Calculated properties

Al2O3 (aluminum oxide) in R-3c, no. 167, α-Al2O3 structure type, tensile axis ∥ [10-1-1], other σij = 0 by r2SCAN → min. Al-O distance at max. stress (neighbors defined at zero strain) 1.84 Å, length of the longest original Al–O bond at the stress maximum 2.27 Å